Zn2Sn3Ta2O13 (P-1, #2) by r²SCAN -> high-frequency dielectric constant ε∞ (r2SCAN) 4.36
Sc3Ti3N5 (P21/c, #14) by r²SCAN -> bulk modulus B0 208 GPa
VNiSi (112) (Pnma, #62) by r²SCAN -> workfunction 4.72 eV
ordered Mg5.75Zn0.25SbAsN2 (P4/mmm, #123) by derived from a search for surface states (r2SCAN) (remark: may differ on a face or cut of like energy; a learned potential puts a cut that couldn't be used 0.21 J/m² lower) -> bulk bandgap retention at the surface with a semilocal functional 52 %
Ba3TeO6 (P21/c, #14) by r²SCAN -> total magnetic moment per atom 0.00 μB per atom
PrNi9Si2 (I41/amd, #141) by r²SCAN -> elastic shear modulus 84 GPa, Young's modulus E 220 GPa
Hf3Nb3Mo3C8 (P31m, #157) by r²SCAN -> V/N 11.8 Å³ per atom
W3Ni4Pt2 (P21/m, #11) by r²SCAN -> bulk modulus B0 289 GPa
LiMg2MnN4 (Pmn21, #31), no spin by r2SCANh -> calculated smallest direct gap 1.89 eV, crystal density 2.98 g/cm^3
NaCrV4O12 (C2/c, #15) by r2SCAN+U -> crystal density 3.88 g/cm^3, formation energy with respect to competing phases 16 meV atom⁻¹
Pb2CdS3 (Pnma, #62) by r2SCAN+rVV10 -> elastic shear modulus 15 GPa, Young's modulus E 39 GPa
zinc-blende CoO by r2SCAN+U -> total magnetic moment per atom 0.00 μB per atom
BaIrAs2 (Cmcm, #63) by r²SCAN -> crystal density 8.66 g/cm^3, formation energy with respect to competing phases 46 meV atom⁻¹, cohesive energy per atom 4.57 eV atom⁻¹, electronic density of states at the Fermi level N(EF) 0.35 per eV per atom
ScZr3C4 (I4/mmm, #139) by r²SCAN -> elastic shear modulus 146 GPa, Young's modulus E 356 GPa
FeCo2Ni2 (Cmmm) by r²SCAN -> highest magnetic moment on any atom 3.10 μ_B, saturation magnetic polarisation Js 1.72 T, abs((N_↑ − N_↓)/(N_↑ + N_↓)) at EF 50 %, energy by which FM order is favored over the best competing order 46 meV per magnetic atom
LiSc2(SH)S3 (Pm, #6) by r²SCAN -> formation energy per atom -1.68 eV atom⁻¹
Sn5O6 (P21, #4) by HSE -> calculated smallest direct gap 2.77 eV
ThAl4C4 (110) (I4/m, #87) by r²SCAN -> E_surf 1.76 J m-2
CaSmPt2 (001) (Amm2, #38) by RPA, on RPBE's structures -> adsorption energy ΔE_ads of H at the random-phase approximation (RPA) level -0.44 eV, adsorption energy of CO in the random phase approximation -0.81 eV, RPA relative adsorption energy Ead(H) − Ead(CO) 0.38 eV
SrHg4In2 (I4/mmm, #139) by r²SCAN -> V/N 26.4 Å³ per atom
KGdCuWO6 (P21, #4) by HSE -> total magnetic moment per atom 0.00 μB per atom
Ti4Ta2Sn3C4 (P63/mmc) by r²SCAN -> crystal density 8.45 g/cm^3, formation energy with respect to competing phases 11 meV atom⁻¹, cohesive energy per atom 6.49 eV atom⁻¹, electronic density of states at the Fermi level N(EF) 0.41 per eV per atom
PdPt4Au (C2/m, #12) by r²SCAN -> V/N 15.6 Å³ per atom
MgO by r²SCAN -> elastic shear modulus 135 GPa, Young's modulus E 319 GPa; vs measured: shear modulus 130 GPa (periclase, 298 K), Young's modulus 310 GPa (ceramic, typical value)
CdIn2SnP4 (I-42m, #121) by r2SCAN+rVV10 -> calculated bandgap energy 0.92 eV
Tl2Ge7S8 (P21/c) by vdW-DF3-opt2 -> formation energy per atom -0.33 eV atom⁻¹
InAsO4 (Pbcn) by an optimally tuned hybrid (PBE-based) -> tuned short-range exact-exchange admixture 26.0 %, spread of the Wannier function used for tuning 0.96 Å²
V4Mn3Co (R-3m, #166) by r²SCAN -> highest magnetic moment on any atom 1.77 μ_B, saturation magnetic polarisation Js 0.25 T, abs((N_↑ − N_↓)/(N_↑ + N_↓)) at EF 60 %
Tl2WO4 (P-1), (100) surface by r2SCAN+rVV10 -> E_surf 0.42 J m-2
Y4Hf4N9 (Immm, #71) by r²SCAN -> bulk modulus B0 186 GPa
LiSb(BO3)2 (R-3) by HSE -> calculated smallest direct gap 6.03 eV, crystal density 4.22 g/cm^3, formation energy with respect to competing phases 16 meV atom⁻¹
ZnNiP2S6 (P21), scheme: MBD-FI, parts: layers by HSE06+MBD-FI (on r2SCAN+rVV10's structures) -> exfoliation energy at the HSE06+MBD-FI level 12.5 meV/Å²